Simulation summary

According to rev-vdW-DF2, the Mn-Ga compound MnGa4 (#229) has an average volume per atom of 17.4 Å³ per atom.
According to PBEsol, Reuss's bound at 300 K, on the crystal relaxed again in that, hcp Sc has a B0 of 55 GPa. Measurements on it find a bulk modulus of 54.6 GPa (298 K).